First-principles data

When a tetragonal BaTiO₃(001) thin film (space group P4mm) with iron (001) top and bottom electrodes shorted together (16 cation planes thick, ending in TiO2 below and BaO above, bcc Fe strained to fit the film, abrupt single-domain model, polarized away from the top interface, reached by spontaneous reversal from the opposite polarity, planes counted from the interface that the polarization points away from) is calculated with r2SCAN+rVV10 (remark: not checked against measurements), the g(EF) for cation layer 7 is 0.0010 per eV per cation, the g(EF) for cation layer 8 is 0.088 per eV per cation, the g(EF) for cation layer 9 is 0.0013 per eV per cation, the g(EF) for cation layer 10 is 0.11 per eV per cation, the g(EF) for cation layer 11 is 0.0014 per eV per cation and the g(EF) for cation layer 12 is 0.12 per eV per cation.
When a ferroelectric Pca2_1 Hf₀.₅Zr₀.₅O₂(001) film sandwiched between Ti-terminated TiN(111) electrodes under short-circuit conditions (8 cation planes thick, ordered alloy, rock-salt TiN strained to fit the film, abrupt single-domain model, polarization counted from cubic fluorite, with Ta in place of all the outermost cations and 1/2 O added for each outermost cation at its top interface, polarized away from the top interface, planes counted from the interface that the polarization points away from) is calculated with r2SCAN+rVV10 (remark: not checked against measurements; the film became distorted at an interface), the g(EF) for cation layer 7 is 0.052 per eV per cation and the g(EF) for cation layer 8 is 0.33 per eV per cation.
When a wurtzite-phase Al₀.₆₇Sc₀.₃₃N(0001) layer between two molybdenum (110) contacts held at the same potential (8 cation planes thick, ordered alloy with zigzag chains of the rarer cation, bcc Mo strained to fit the film, single domain, with 1/3 O added for each outermost cation at its top interface, polarized toward the top interface, planes counted from the interface that the polarization points away from) is calculated with r2SCAN+rVV10 (remark: not checked against measurements; an interface reacted), the g(EF) for cation layer 7 is 0.0035 per eV per cation and the g(EF) for cation layer 8 is 0.053 per eV per cation.
When a shorted capacitor of polar (Pca21) ZrO2 (001) between O-ended IrO2(100) electrodes (8 cation planes thick, rutile IrO2 strained to fit the film, single domain, polarization counted from cubic fluorite, polarized from bottom to top, with one O moved from the film's outermost layer into the electrode at the top interface, one per 80 Å², neutral cell, planes counted from the interface that the polarization points away from) is calculated with r2SCAN+rVV10 (remark: not checked against measurements; an electrode reconstructed; the film didn't stay uniform, so its phase and any polarization are only the starting ones), the g(EF) for cation layer 7 is 0.0020 per eV per cation and the g(EF) for cation layer 8 is 0.036 per eV per cation.